DD-RSH-CAM run on cubic ordered In0.75Al0.25As in P-43m, cobalt-on-aluminum substitution, chemically ordered alloy (remark: this charge state isn't settled) finished: d_NN(Co–As) at q = -1 = 2.51 Å, cobalt displacement from the lattice site in the -1 charge state = 0.00 Å
DD-RSH-CAM run on zinc-blende AlAs in F-43m, interstitial Co (remark: this charge state isn't settled) finished: d_NN(Co–As) at q = +2 = 2.49 Å, d_NN(Co–Al) at q = +1 = 2.55 Å, d_NN(Co–Al) at q = 0 = 2.53 Å
hybrid DFT (HSE06) run on zinc-blende boron monoarsenide, cobalt-on-boron substitution finished: d_NN(Co–As) at q = +1 = 2.25 Å, cobalt displacement from the lattice site in the +1 charge state = 0.02 Å, d_NN(Co–As) at q = 0 = 2.23 Å, cobalt displacement from the lattice site in the 0 charge state = 0.01 Å, d_NN(Co–As) at q = -1 = 2.22 Å, cobalt displacement from the lattice site in the -1 charge state = 0.02 Å